Crystal, Symmetry, System, Functional, Remark, E_form [eV]
Al1 Ga5 P1 Sb5, "P1, No. 1", "neutral interstitial Li atom, supercell size: 24 atoms, reference: pure elements", r²SCAN, doubtful, -0.20
Au4 S3 Tl2, "Pmmn, No. 59", "neutral interstitial H atom, supercell size: 36 atoms, reference: pure elements", LDA, doubtful: it includes the strain energy of another functional's geometry, 0.91
C1 Sc4 Se3, "Cmmm, No. 65", "neutral vacant Sc site (12-fold site), supercell size: 32 atoms, reference: pure elements", r²SCAN, -, 1.96
Ag1 Ga2 Sc4 Zn1, "R3̄m, No. 166", "neutral Sc antisite on the Ga site, supercell size: 32 atoms, reference: pure elements", r2SCAN-L, doubtful: it includes the strain energy of another functional's geometry, 2.40
SrBiAsO5, P-1, "neutral As vacancy, 32-atom cell, from the pure elements", GGA-PBEsol, -, 7.42
B2 Co1 N2 Ni1 Y2, "P4̄m2, No. 115", "neutral Co antisite on the N site, supercell size: 32 atoms, reference: pure elements", r²SCAN, -, 5.75
Na10 Sn12 Sr1, "I4̄3m, No. 217", "neutral Na antisite on the Sn site, supercell size: 46 atoms, reference: pure elements", MACE-MPA-0 (machine-learned potential), -, 0.48
Cd2Hg3Te5, Cm, "neutral Cd-on-Hg antisite (site 2 of 2), 30-atom cell, from the pure elements", PET-MAD-S 1.6 (machine-learned potential), -, -0.74
In2 Pt1 Y6, "P6̄2m, No. 189", "neutral Pt self-interstitial, supercell size: 27 atoms, reference: pure elements", HSE, doubtful: it includes the strain energy of another functional's geometry, -1.83
TiFeSi, Pnma, "neutral Si vacancy, 24-atom cell, from the pure elements", HSE, doubtful: it includes the strain energy of another functional's geometry, 5.62
Au6 Sn1 Zn8, "R3̄, No. 148", "neutral interstitial N atom, supercell size: 30 atoms, reference: pure elements", GGA-PBEsol, -, 1.39
Ir1 Si1 Sr1, "P4/nmm, No. 129", "neutral interstitial H atom, supercell size: 24 atoms, reference: pure elements", optB88-vdW, -, -0.79